Be4SeTe3 (space group P-4m2, #115), pressurized to 6 GPa
functional: PET-OMAD-S (machine-learned potential)
volume: 19 Å³/atom

In5AgLa (space group P4/mmm, #123)
functional: PBEsol+D3(BJ)
volume: 24 Å³/atom

ilmenite-type zinc metastannate (space group R-3, #148), (0001)-plane biaxial strain: -1.5%
functional: GGA-PBEsol
volume: 11 Å³/atom

AlRuTi (space group P-62m, #189)
functional: HSE06 hybrid DFT
volume: 15 Å³/atom

InZnRuZr (space group F-43m, #216)
functional: SevenNet-l3i5 (machine-learned potential)
volume: 18 Å³/atom

VK2Br3F (space group Immm, #71)
functional: PET-OMat-S (machine-learned potential)
remark: not the ground state
volume: 28 Å³/atom

Hg5ZnSe2Te4 (space group Cm, #8), pressurized to 2 GPa
functional: HISS
volume: 30 Å³/atom

Y4AsP2Se (space group P2/m, #10), (001)-plane biaxial strain: -1.5%
functional: GGA-PBEsol
volume: 22 Å³/atom